Calculated properties

crystal & symmetry & method & maximum local magnetic moment [μ_B] & μ_0M_s [T] & magnitude of the spin polarisation P at the Fermi energy [%] & min(E_non-FM) − E_FM [meV per magnetic atom] \\
\hline
NaGdRu₄P₄ & No. 123 & r2SCAN & 7.05 & 0.00 & 0.0 & -2 \\